First-principles data

tetragonal ScNi2Cu2 (space group I4/mmm); r²SCAN; magnetic moment per atom: 0.00 Bohr magnetons per atom
Mg2TiIr5B2 (space group P4/mbm); PBEsol, at 300 K with vibrations; atomic volume at 300 K with phonon contributions (PBEsol): 13.16 Å³ per atom